monoclinic Cu<sub>4</sub>BiAg<sub>2</sub>O<sub>8</sub> in P2/c by DFT-r2SCAN => shear modulus 15 GPa, Young's modulus 41 GPa
monoclinic MoPt<sub>15</sub>S<sub>16</sub> in C2/m by DFT-r2SCAN => shear modulus 50 GPa, Young's modulus 134 GPa
monoclinic Al<sub>7</sub>GaN<sub>8</sub> in Cm by DFT-r2SCAN => shear modulus 130 GPa, Young's modulus 323 GPa
Mn9Pd10Ge8 in R3 by DFT-r2SCAN => shear modulus 36 GPa, Young's modulus 98 GPa
monoclinic K<sub>3</sub>GeTe<sub>3</sub> in C2/c by r2SCAN+rVV10 => shear modulus 10 GPa, Young's modulus 24 GPa
tetragonal Pa<sub>3</sub>LiO<sub>8</sub> in I4/mmm by DFT-r2SCAN => shear modulus 72 GPa, Young's modulus 192 GPa
tetragonal Bi<sub>3</sub>NiY<sub>3</sub> in I-4m2 by DFT-r2SCAN => shear modulus 38 GPa, Young's modulus 95 GPa
rhombohedral Sc<sub>3</sub>CuO<sub>6</sub> in R3 by DFT-r2SCAN => shear modulus 84 GPa, Young's modulus 217 GPa
orthorhombic WTiO<sub>5</sub> in Pnma by r2SCAN+U => shear modulus 39 GPa, Young's modulus 102 GPa
LiAlCr2V2O8 in Cmc21 by r2SCAN+U => shear modulus 81 GPa, Young's modulus 213 GPa
monoclinic ZrHf<sub>2</sub>CN<sub>2</sub> in C2/c by DFT-r2SCAN => shear modulus 184 GPa, Young's modulus 448 GPa
hexagonal Pd<sub>6</sub>Ge<sub>2</sub>Bi in P-62m by r2SCAN+rVV10 => shear modulus 39 GPa, Young's modulus 109 GPa
monoclinic LaSbS<sub>3</sub> in P2<sub>1</sub>/c by r2SCAN+rVV10 => shear modulus 17 GPa, Young's modulus 43 GPa
Ge2MoN4 in Imma by DFT-r2SCAN => shear modulus 130 GPa, Young's modulus 330 GPa
rhombohedral Sn<sub>3</sub>Ti<sub>4</sub>CaO<sub>12</sub> in R-3 by DFT-r2SCAN => shear modulus 19 GPa, Young's modulus 48 GPa
orthorhombic Pt<sub>6</sub>CsTe<sub>2</sub> in Fmmm by r2SCAN+rVV10 => shear modulus 23 GPa, Young's modulus 62 GPa
triclinic TaLi<sub>11</sub>RbSb<sub>3</sub>S<sub>16</sub> in P-1 by r2SCAN+rVV10 => shear modulus 11 GPa, Young's modulus 29 GPa
tetragonal MnCuSe<sub>2</sub> in I-42d by DFT-r2SCAN => shear modulus 12 GPa, Young's modulus 35 GPa
PrPdGa2 in #63 by DFT-r2SCAN => shear modulus 41 GPa, Young's modulus 107 GPa
tetragonal Mn<sub>2</sub>GeO<sub>6</sub> in P4<sub>2</sub>/mnm by r2SCAN+U => shear modulus 135 GPa, Young's modulus 343 GPa
orthorhombic Zn<sub>5</sub>S<sub>3</sub>F<sub>4</sub> in C222<sub>1</sub> by r2SCAN+rVV10 => shear modulus 30 GPa, Young's modulus 80 GPa
orthorhombic ScLiSiO<sub>4</sub> in Pnma by DFT-r2SCAN => shear modulus 70 GPa, Young's modulus 174 GPa
cubic Ge<sub>20</sub>Sb<sub>3</sub>I<sub>4</sub> in Pm-3n by r2SCAN+rVV10 => shear modulus 43 GPa, Young's modulus 106 GPa
tetragonal Ga<sub>2</sub>CoFe<sub>5</sub> in P4/mmm by DFT-r2SCAN => shear modulus 70 GPa, Young's modulus 184 GPa